Computed values

- Sr2Au4Al3Ge [P-4m2]: r2SCAN meta-GGA 450 nm reflectance 64 %, 550 nm reflectance 70 %, 633 nm reflectance 74 %, 650 nm reflectance 75 %
- Rh5PdAl4 [P4/mmm]: r2SCAN meta-GGA 450 nm reflectance 51 %, 550 nm reflectance 53 %, 633 nm reflectance 60 %, 650 nm reflectance 61 %
- LaRhGa4 [Cmcm]: r2SCAN meta-GGA 450 nm reflectance 58 %, 550 nm reflectance 60 %, 633 nm reflectance 64 %, 650 nm reflectance 65 %
- LiSn [P2/m]: r2SCAN meta-GGA 450 nm reflectance 76 %, 550 nm reflectance 75 %, 633 nm reflectance 73 %, 650 nm reflectance 73 %